Calculated properties

According to r²SCAN, In₃La₃TlGa₂ (No. 143) has a DOS near E_F (about ±0.4 eV) of 0.537 states/eV per atom.
According to LDA, ordered Sn₀.₅Si₀.₁₂₅Ge₀.₃₇₅ (No. 156) (under +3% of biaxial strain in the (0001) plane (on the ordered crystal's own axes)) has a DOS near E_F (about ±0.4 eV) of 0.126 states/eV per atom.
According to PBEsol, neutral P on the Mo site (P_Mo) in MoNiP₂ (No. 164) (under +0.8% of biaxial strain in the (0001) plane (on the ordered crystal's own axes), 36-atom cell) has a DOS near E_F (about ±0.4 eV) of 0.364 states/eV per atom.
According to revTPSS, Sr substituting for Na in C15 NaPt2 (Fd-3m) (1 in 8) has a DOS near E_F (about ±0.4 eV) of 0.369 states/eV per atom.